DFT results

At the ωB97M-V/SMD//B3LYP-D4 with no outer waters level, the [Rh(C6H5N3)(H2O)5]3+ cation in aqueous media (octahedral, singlet, ligand bound by 1 ring N, protonated at ring N; ligand, in any protonation state: benzotriazole) shows a Wiberg bond order from Rh to the ligand's ring N of 0.50, a lowest Wiberg bond order from Rh to water of 0.29 and a highest Wiberg bond order from Rh to water of 0.37.